Computed values

With PBE0-D3(BJ), we obtain for gaseous ScCl3(AsH3) a molecular dipole moment of 4.38 D, an ε_HOMO of -8.78 eV, a calculated E_LUMO − E_HOMO of 6.71 eV, a zero-point vibrational correction of 73.6 kJ/mol, a standard entropy S° at 298 K of 418 J/(mol K) and a harmonic IR peak position of the most intense band of 460 cm⁻¹.
Calculations on gaseous Ir(OAc)3 (name: tris(acetato)iridium) with ωB97M-V without VV10//ωB97X-D3(BJ) yield an electric dipole moment of 0.14 D.
With PBE0-D3(BJ), we obtain for gaseous Co(CO)2(NO)(NCMe) (NCMe: acetonitrile) a molecular dipole moment of 7.27 D, an ε_HOMO of -5.78 eV, a calculated E_LUMO − E_HOMO of 4.69 eV, a zero-point vibrational correction of 185.8 kJ/mol, a standard entropy S° at 298 K of 466 J/(mol K) and a harmonic IR peak position of the most intense band of 2097 cm⁻¹.
With ωB97M-V without VV10//ωB97X-D3(BJ), we obtain for gaseous SiCl4 (name: silicon tetrachloride) an electric dipole moment of 0.00 D and an isotropic static electronic polarizability of 11.5 Å3.
With ωB97X-D3(BJ), we obtain for gaseous cyclo[OSiH2OSiH2] an electric dipole moment of 0.00 D.
With ωB97M-V without VV10//ωB97X-D3(BJ), we obtain for gaseous ZrMeF3 (name: trifluoro(methyl)zirconium) an electric dipole moment of 1.05 D.
Calculations on gaseous W(SiMe3)F5 (name: pentafluoro(trimethylsilyl)tungsten) with ωB97M-V without VV10//ωB97X-D3(BJ) yield an electric dipole moment of 3.24 D.
Calculations on gaseous RuH(CO)3 (name: tricarbonylhydridoruthenium) with ωB97M-V without VV10//ωB97X-D3(BJ) yield an electric dipole moment of 0.69 D.